Simulation summary

Calculations on B-steps, running along a close-packed direction with triangular microfacets, on the (111) surface of cobalt disilicide (CoSi2) (fluorite structure, unreconstructed, terrace ending in a whole Si-Co-Si layer, one layer high, from the vicinal (553) surface with terraces 14.1 Å wide, third lowest-energy edge termination in PBEsol at midway chemical potentials, whose least coordinated atom is Co with 4 neighbours, with 1 fewer Si atom per period than the crystal and its terraces would have) with RPBE on rescaled PBEsol geometries (remark: the same calculation in r2SCAN+rVV10 missed its lab check) yield a ledge energy per edge period with μ at the mean of its pure-element bounds of 1162 meV, a step energy per unit length at chemical potentials midway between the pure-element limits of 305.3 meV/Å, an E_step per period (Co-rich, μ_Co = μ of pure Co) of 845 meV and an E_step per period (Si-rich, μ_Si = μ of pure Si) of 1480 meV. Calculations on the step along the [0-11] direction, of the type produced by an offcut toward (100), on the (211)-oriented surface of molybdenum (Mo) (#229) (unreconstructed, one layer high, from the vicinal (12 5 5) surface with terraces 15.3 Å wide) with GGA-PBEsol (remark: the same calculation in r2SCAN+rVV10 missed its lab check; depends on the convention for the terraces' area, here their perpendicular projection) yield an energy to form one repeat length of step edge of 465 meV and a step energy per unit length of 105.1 meV/Å. With r2SCAN+rVV10 on rescaled PBEsol geometries, we obtain for the step along [010] on the Al-terminated (100) surface of nickel monoaluminide (NiAl) (#221) (unreconstructed, one layer high, from the vicinal (401) surface with terraces 11.4 Å wide, lowest-energy edge termination in PBEsol at midway chemical potentials, whose least coordinated atom is Al with 8 neighbours, with 0.5 fewer Al atoms per period than the crystal and its terraces would have) (remark: this method missed its lab check) a ledge energy per edge period with μ at the mean of its pure-element bounds of 50 meV, a step energy per unit length at chemical potentials midway between the pure-element limits of 17.5 meV/Å, an E_step per period (Ni-rich, μ_Ni = μ of pure Ni) of -294 meV and an E_step per period (Al-rich, μ_Al = μ of pure Al) of 394 meV. Calculations on the ledge along [0001] on the (10-10)-oriented surface of ruthenium metal (Ru) (#194) (unreconstructed, terrace ending in a close pair of planes, one layer high, from the vicinal (3-1-20) surface with terraces 6.7 Å wide, lowest-energy edge termination in PBEsol, whose least coordinated atom is Ru with 7 neighbours) with RPBE on rescaled PBEsol geometries (remark: the same calculation in r2SCAN+rVV10 missed its lab check) yield an energy to form one repeat length of step edge of 951 meV and a step energy per unit length of 221.3 meV/Å. Calculations on the step along [011] on the Al-terminated (100) surface of ruthenium aluminide (RuAl) (#221) (unreconstructed, one layer high, from the vicinal (2 -1 1) surface with terraces 4.2 Å wide, third lowest-energy edge termination in PBEsol at midway chemical potentials, whose least coordinated atom is Ru with 8 neighbours, with 1 fewer Al atom per period than the crystal and its terraces would have) with GGA-PBEsol (remark: the same calculation in r2SCAN+rVV10 missed its lab check) yield a ledge energy per edge period with μ at the mean of its pure-element bounds of 2365 meV, a step energy per unit length at chemical potentials midway between the pure-element limits of 561.6 meV/Å, an E_step per period (Ru-rich, μ_Ru = μ of pure Ru) of 1751 meV and an E_step per period (Al-rich, μ_Al = μ of pure Al) of 2979 meV.